First-principles data

Formula & Space group & Case & Method & Remark & Result \\
\hline
single Pd atom adsorbed on monolayer 1T-ZrS$_2$ & - & - & transition-state theory on PBEsol with r²SCAN+rVV10's prefactor & the same calculation in r2SCAN+rVV10 missed its lab check on barriers & Γ$_{hop}$ per path in the easiest direction at 25 °C 0.00052 s⁻¹; Γ$_{hop}$ per path in the easiest direction at 100 °C 0.77 s⁻¹; Γ$_{hop}$ per path in the easiest direction at 250 °C 3200 s⁻¹; Γ$_{hop}$ per path in the easiest direction at 400 °C 320000 s⁻¹ \\
Ru (ruthenium) & #194 & cleavage through a sheet of Ag on Ru sites in the (0001) plane, 3.95 Ag per nm² or 1 per 4 primitive cells of the plane, neutral cell, cut between atomic planes 2.13 Å apart, with Ag on the relaxed surface after cleaving & DFT-r2SCAN & - & Bader charge on Ag -0.10 e; d$_{min}$(Ag-Ru) 2.739 angstrom; Ag height above the topmost host atom 0.43 angstrom \\
GaP (gallium phosphide) & - & Cl atom occupying a P lattice site (ClP), net spin 0 μB at charge +2 and 1 μB at charge +1 & HISS & one charge is never the lowest (negative U); such values missed their lab check & emission FWHM at 0 K for electron capture in charge state +2 0.10 eV; PL FWHM (0 K, hole capture, initial charge +1) 0.11 eV \\
Si dangling bond with one Ge, one O and one Si neighbour near the interface of HfO$_2$/SiO$_2$ on (001)-oriented Si$_{0.5}$Ge$_{0.5}$ strained to Si & - & 0.7 Å into the Si0.5Ge0.5 from interface 1, the upper (001) face of Si0.5Ge0.5 against SiO2, total charge 0, reaction: Si-H → H in one of that atom's back bonds & RPBE & one path at one site in one model; the end is hardly a minimum; the same calculation in HSE06 missed its lab check & E$_a$,rev 0.01 eV; ΔE$_{rxn}$ 1.97 eV \\
a-InZnO (In:Zn = 1:2) & - & Zn atom (bonded to 4 O; 3.80 Å from the defect) at interstitial H (charge -1; as H on metal; nearest metals Zn at 1.6 Å, Zn at 1.9 Å, In at 2.2 Å, Zn at 3.0 Å and In at 3.4 Å) & DFT-r2SCAN & not checked against measurements; a learned potential made the glass; usually not the lowest form at this charge; without the cell's charged background, about 0.2 eV higher per unit of positive charge; with the core hole its sign may differ & initial-state contribution to the Zn 1s binding energy shift from the average over Zn atoms in the defect-free film 0.57 eV; ΔE$_B$(Zn 1s, initial state) with respect to the same site in the defect-free cell -0.06 eV \\
a-GaZnO (Ga:Zn = 1:1) & - & O atom (bonded to 2 Ga and 2 Zn; 3.72 Å from the defect) at interstitial H (charge +1; as a hydroxyl; nearest metals Ga at 2.4 Å, Zn at 2.4 Å, Ga at 3.0 Å, Zn at 3.1 Å and Zn at 3.5 Å) & HSE06 on r²SCAN geometries & such values missed their lab check; a learned potential made the glass; the sign means little, as η is near 1 & ¹⁷O quadrupolar coupling constant C_Q -3.41 MHz \\
reaction CoCp2* → Co(Cp)* + (Cp)* on Co/Si-terminated CoSi(100) precovered with 14.1 Si per nm² & - & 1.56 nm² cell & optB88-vdW//rev-vdW-DF2 & the same calculation in rev-vdW-DF2 missed its lab check on clean surfaces' barriers; DFT didn't follow the whole path & transition-state energy relative to the adsorbed reactant 1.26 eV; transition-state energy referenced to the vapour-phase reactant -0.02 eV \\
ClF$_3$ adsorbate on a clean bixbyite Y$_2$O$_3$(111) slab & - & coverage 0.52 per nm², reacted: split into F2Cl (on Y) and F (on Y), 1 Cl-F bond opened & r²SCAN+rVV10 & the gap nearly closes, so it's sensitive to the cell and method & shortest adsorbate–surface Cl–Y distance 2.84 angstrom; shortest adsorbate–surface F–Y distance 2.29 angstrom \\